Relaxed structures from a DFT study of 4H-SiC (P63mc) with Te on 1.56% of the C sites (7.6×10²⁰ cm⁻³); periodic array of neutral dopants, site beside 4 Si (hexagonal), at the undoped r2SCAN lattice

They can include metastable forms, forms that only their symmetry keeps from distorting, and reference structures, such as a clean host or a free molecule. Many lattices were held, and may come from another functional.

A doped cell (63 C, 64 Si and 1 Te atoms), relaxed in r2SCAN on the undoped crystal's lattice:
128
Lattice="0 0 10.0772 12.3113 0 0 -6.1556 10.6619 0" pbc="T T T"
Si 6.142 0.003 0.011
Si 4.622 2.669 0.004
Si 7.689 2.677 0.003
Si -0.001 5.328 0.005
Si 3.074 5.317 0.011
Si 6.163 5.32 0.003
Si -1.542 7.997 0.005
Si 1.534 7.994 0
C 0.037 0.021 1.801
C 9.193 0.021 1.82
C 4.614 7.951 1.82
C 3.083 0.006 1.881
C 6.148 0.002 1.893
C 1.547 2.667 1.881
C 4.624 2.67 1.882
C 7.689 2.67 1.887
C 10.767 2.667 1.886
C -3.078 5.331 1.888
C 0.001 5.33 1.894
C 3.076 5.323 1.893
C 6.157 5.324 1.887
C -1.539 7.998 1.894
C 1.539 7.996 1.895
C 7.694 7.991 1.886
Si 4.616 9.773 2.123
Si 0.008 1.79 2.506
Si 3.089 1.783 2.517
Si 6.15 1.78 2.522
Si 9.224 1.79 2.506
Si -1.539 4.444 2.523
Si 1.537 4.433 2.534
Si 4.617 4.436 2.522
Si 7.697 4.444 2.519
Si -3.077 7.107 2.523
Si -0.006 7.104 2.527
Si 3.071 7.092 2.51
Si 6.162 7.094 2.506
Si -4.602 9.774 2.506
Si -1.548 9.776 2.534
Si 1.522 9.776 2.51
C 3.123 1.803 4.39
C 6.155 1.781 4.418
C 9.191 1.835 4.412
C 0.004 1.86 4.379
C -1.543 4.447 4.415
C 1.533 4.425 4.421
C 4.62 4.44 4.418
C 7.702 4.447 4.411
C 3.036 7.044 4.412
C 6.184 7.043 4.412
C -3.076 7.102 4.415
C -0.007 7.104 4.417
C -4.542 9.736 4.379
C -1.557 9.777 4.421
C 1.462 9.77 4.412
Te 4.744 9.847 4.469
Si 6.092 0.003 5.042
Si -1.532 2.678 5.039
Si 4.621 2.668 5.04
Si 7.667 2.703 5.042
Si -3.07 5.336 5.042
Si 0.003 5.321 5.042
Si 3.048 5.275 5.042
Si 6.174 5.288 5.042
Si -4.602 7.996 5.039
Si -1.546 8.004 5.042
Si 1.52 7.985 5.046
Si 3.067 0.046 5.077
Si 1.574 2.633 5.077
Si 8.899 0.181 5.171
Si 4.606 7.616 5.171
Si 0.622 0.359 5.305
C 6.152 0.003 6.93
C -1.536 2.669 6.925
C 4.618 2.666 6.935
C 7.69 2.675 6.929
C -3.077 5.332 6.928
C -0.004 5.334 6.929
C 3.079 5.326 6.93
C 6.162 5.322 6.929
C -4.612 7.997 6.925
C -1.538 7.991 6.929
C 1.532 7.992 6.927
C 9.184 0.023 6.99
C 1.551 2.722 6.963
C 4.612 7.942 6.99
C -3.022 10.644 6.963
C 6.153 10.66 7.027
Si 1.59 0.918 7.501
Si 4.625 0.885 7.577
Si 7.649 0.914 7.591
Si 10.772 0.899 7.564
Si 0.011 3.565 7.569
Si 3.079 3.562 7.577
Si 6.154 3.553 7.565
Si 9.234 3.558 7.558
Si -1.537 6.22 7.557
Si 1.536 6.209 7.561
Si 4.616 6.167 7.591
Si 7.698 6.218 7.558
Si -3.063 8.889 7.569
Si -0.01 8.888 7.561
Si 3.061 8.875 7.558
Si 6.165 8.88 7.564
C 1.575 0.91 9.424
C 10.766 0.897 9.447
C 3.074 8.883 9.443
C 6.16 8.875 9.447
C 4.623 0.896 9.464
C 7.663 0.907 9.457
C -0.002 3.554 9.462
C 3.088 3.555 9.464
C 6.158 3.555 9.453
C 9.23 3.555 9.452
C -1.537 6.22 9.455
C 1.541 6.217 9.458
C 4.617 6.182 9.457
C 7.694 6.216 9.452
C -3.078 8.883 9.462
C -0.001 8.888 9.458
Si 0.044 0.025 9.999
Si 9.203 0.021 10.019
Si 4.62 7.96 10.019
Si 3.081 0.01 10.073
Si -1.541 2.671 10.076
Si 1.549 2.663 10.073
Si -3.076 5.332 10.076
Si -4.613 7.991 10.076

A doped cell (63 C, 64 Si and 1 Te atoms), relaxed in r2SCAN on the undoped crystal's lattice:
128
Lattice="0 0 10.0772 12.3113 0 0 -6.1556 10.6619 0" pbc="T T T"
Si 6.156 0 0
Si 4.616 2.668 0.01
Si 7.696 2.668 0.01
Si -3.073 5.326 0.015
Si 3.073 5.326 0.015
Si 6.156 5.327 0.013
Si -1.534 7.988 0.004
Si 1.534 7.988 0.004
C 1.625 2.701 1.844
C 10.686 2.701 1.844
C 0 5.404 1.849
C 6.156 0.008 1.883
Te 0 0.156 1.906
C 4.627 2.665 1.895
C 7.684 2.665 1.895
C -3.061 5.315 1.896
C 3.061 5.315 1.896
C 6.156 5.321 1.897
C 4.585 7.926 1.886
C 7.726 7.926 1.886
C -1.541 8.003 1.891
C 1.541 8.003 1.891
C -3.004 10.657 1.887
C 3.004 10.657 1.887
Si 3.091 1.786 2.517
Si 6.156 1.786 2.523
Si 9.22 1.786 2.517
Si -1.475 4.45 2.538
Si 1.475 4.45 2.538
Si 4.605 4.441 2.522
Si 7.706 4.441 2.522
Si -3.046 7.054 2.518
Si 0 7.124 2.503
Si 3.046 7.054 2.518
Si 6.156 7.085 2.529
Si -1.494 9.771 2.518
Si 1.494 9.771 2.518
Si -4.298 9.577 2.639
Si 4.298 9.577 2.639
Si 0 2.513 2.746
C 3.075 1.777 4.417
C 6.156 1.777 4.417
C 9.236 1.777 4.417
C 4.617 4.443 4.419
C 7.695 4.443 4.419
C -1.553 4.467 4.434
C 1.553 4.467 4.434
C -3.071 7.104 4.412
C 0 7.114 4.406
C 3.071 7.104 4.412
C 6.156 7.108 4.424
C -1.527 9.773 4.411
C 1.527 9.773 4.411
C 0 1.83 4.491
C -4.574 9.746 4.47
C 4.574 9.746 4.47
Si 0 0.007 5.019
Si 6.156 0.004 5.044
Si 4.618 2.668 5.039
Si 7.693 2.668 5.039
Si 0 5.338 5.041
Si 6.156 5.323 5.043
Si -1.532 7.994 5.036
Si 1.532 7.994 5.036
Si 3.111 0.007 5.054
Si 9.201 0.007 5.054
Si -1.555 2.7 5.068
Si 1.555 2.7 5.068
Si 3.084 5.335 5.05
Si 9.228 5.335 5.05
Si 4.602 7.966 5.06
Si 7.709 7.966 5.06
C 6.156 0 6.931
C 1.553 2.688 6.935
C 4.62 2.666 6.928
C 7.692 2.666 6.928
C 10.758 2.688 6.935
C 0 5.337 6.931
C 3.085 5.335 6.934
C 6.156 5.328 6.933
C 9.226 5.335 6.934
C -4.604 7.977 6.929
C -1.537 7.996 6.925
C 1.537 7.996 6.925
C 4.604 7.977 6.929
C -3.055 10.659 6.922
C 3.055 10.659 6.922
C 6.156 10.657 6.921
Si 1.579 0.911 7.5
Si 10.733 0.911 7.5
Si 6.156 8.839 7.505
Si 4.626 0.895 7.564
Si 7.685 0.895 7.564
Si 0 3.563 7.564
Si 3.092 3.565 7.567
Si 6.156 3.553 7.565
Si 9.22 3.565 7.567
Si -1.543 6.219 7.561
Si 1.543 6.219 7.561
Si 4.616 6.206 7.573
Si 7.695 6.206 7.573
Si -3.071 8.881 7.557
Si 0 8.883 7.56
Si 3.071 8.881 7.557
C 1.579 0.904 9.372
C 10.732 0.904 9.372
C 3.089 3.56 9.448
C 9.222 3.56 9.448
C -1.547 6.22 9.447
C 1.547 6.22 9.447
C 6.156 8.832 9.388
C 4.621 0.891 9.455
C 7.69 0.891 9.455
C 0 3.558 9.456
C 6.156 3.552 9.458
C 4.616 6.21 9.462
C 7.695 6.21 9.462
C -3.076 8.882 9.451
C 0 8.885 9.454
C 3.076 8.882 9.451
Si 6.156 10.654 9.631
Si 1.554 2.677 10.064
Si 10.757 2.677 10.064
Si 0 5.353 10.074
Si -4.605 7.98 10.069
Si 4.605 7.98 10.069
Si -3.065 10.657 10.066
Si 3.065 10.657 10.066

A doped cell (63 C, 64 Si and 1 Te atoms), relaxed in r2SCAN on the undoped crystal's lattice:
128
Lattice="0 0 10.0772 12.3113 0 0 -6.1556 10.6619 0" pbc="T T T"
Si 3.089 0.002 0.004
Si 6.144 0.002 0.004
Si 1.547 2.674 0.004
Si 4.617 2.665 0.003
Si 7.687 2.674 0.004
Si -3.077 5.331 0.002
Si 0 5.331 0.002
Si 3.074 5.32 0.004
Si 6.159 5.32 0.004
Si -1.539 7.996 0.002
C 0.04 0.023 1.818
C 9.194 0.023 1.818
C 4.617 7.951 1.818
C 3.084 0.003 1.888
C 6.149 0.003 1.888
C -1.539 2.667 1.891
C 1.545 2.67 1.888
C 4.617 2.665 1.885
C 7.689 2.67 1.888
C -3.078 5.331 1.891
C 0 5.331 1.891
C 3.077 5.324 1.888
C 6.156 5.324 1.888
C -4.615 7.996 1.891
C -1.539 7.997 1.891
C 1.538 7.996 1.891
Si 4.617 9.773 2.111
Si 0.009 1.791 2.506
Si 3.084 1.78 2.52
Si 6.15 1.78 2.52
Si 9.225 1.791 2.506
Si -1.539 4.447 2.523
Si 1.538 4.443 2.524
Si 4.617 4.436 2.52
Si 7.696 4.443 2.524
Si -3.074 7.106 2.523
Si -0.004 7.106 2.523
Si 3.07 7.094 2.506
Si 6.163 7.094 2.506
Si -4.601 9.774 2.506
Si -1.539 9.772 2.524
Si 1.523 9.774 2.506
C 0.028 1.849 4.404
C 3.089 1.783 4.413
C 6.144 1.783 4.413
C 9.206 1.849 4.404
C -1.539 4.448 4.415
C 1.535 4.445 4.414
C 4.617 4.43 4.413
C 7.698 4.445 4.414
C 3.03 7.048 4.404
C 6.204 7.048 4.404
C -3.073 7.105 4.415
C -0.005 7.105 4.415
C -4.541 9.762 4.404
C -1.539 9.769 4.414
C 1.463 9.762 4.404
Te 4.617 9.773 4.469
Si 3.119 0.01 5.049
Si 6.114 0.01 5.049
Si -1.539 2.684 5.045
Si 1.568 2.696 5.049
Si 4.617 2.665 5.043
Si 7.665 2.696 5.049
Si -3.075 5.332 5.043
Si -0.003 5.332 5.043
Si 3.066 5.29 5.049
Si 6.168 5.29 5.049
Si -4.601 7.987 5.045
Si -1.539 7.993 5.043
Si 1.523 7.987 5.045
Si 0.417 0.241 5.215
Si 8.816 0.241 5.215
Si 4.617 7.515 5.215
C -1.539 2.669 6.927
C 1.546 2.682 6.935
C 4.617 2.665 6.934
C 7.688 2.682 6.935
C -3.076 5.332 6.928
C -0.002 5.332 6.928
C 3.067 5.317 6.935
C 6.167 5.317 6.935
C -4.614 7.995 6.927
C -1.539 7.994 6.928
C 1.536 7.995 6.927
C -3.06 10.659 6.935
C -0.018 10.659 6.935
C 0.036 0.021 7.006
C 9.198 0.021 7.006
C 4.617 7.955 7.006
Si 1.586 0.916 7.576
Si 4.617 0.887 7.57
Si 7.647 0.916 7.576
Si 10.772 0.899 7.566
Si 0.007 3.561 7.562
Si 3.076 3.555 7.57
Si 6.157 3.555 7.57
Si 9.227 3.561 7.562
Si -1.539 6.219 7.555
Si 1.536 6.21 7.562
Si 4.617 6.165 7.576
Si 7.697 6.21 7.562
Si -3.068 8.887 7.562
Si -0.009 8.887 7.562
Si 3.068 8.879 7.566
Si 6.165 8.879 7.566
C 10.772 0.897 9.447
C 3.071 8.881 9.447
C 6.163 8.881 9.447
C 1.572 0.908 9.452
C 4.617 0.892 9.458
C 7.661 0.908 9.452
C 0.002 3.554 9.456
C 3.081 3.552 9.458
C 6.152 3.552 9.458
C 9.232 3.554 9.456
C -1.539 6.219 9.453
C 1.54 6.218 9.456
C 4.617 6.181 9.452
C 7.694 6.218 9.456
C -3.077 8.886 9.456
C -0.001 8.886 9.456
Si 0.034 0.019 10.017
Si 9.2 0.019 10.017
Si 4.617 7.958 10.017
Si -1.539 2.672 10.076
Si -4.611 7.993 10.076
Si 1.534 7.993 10.076
